Compound & System & Theory & Remark & r(In-O), bond formed, in the product geometry [Å] \\
\hline
OH-covered wurtzite ZnO(0001) with 5.6 bridging OH groups per nm² & reaction O-In(NMe2)2* + H2O → O-In(NMe2)(OH)* + HNMe2 (co-reactant's ligand exchange; following O-H* + In(NMe2)3 → O-In(NMe2)2* + HNMe2; the grafted In is bonded to one O and one OH of the surface), 1.08 nm² surface cell & r2SCAN+rVV10 & the polar slab has an unscreened field; the reference surface relaxed to a lower form & 2.22 \\